Simulation summary

When interstitial H near the interface of Al2O3 on As-terminated In0.5Ga0.5As(001) (depth 1.6 Å in In0.5Ga0.5As from interface 2, bottom In0.5Ga0.5As(001) face (As-terminated) in contact with Al2O3, As coordination 1 at charge +1 and 1 at charge -1) is calculated with HSE (remark: one site in one model; this method missed its lab check), the isotropic Al-27 hyperfine coupling of the atom with the most spin (charge state 0) is 503.6 MHz.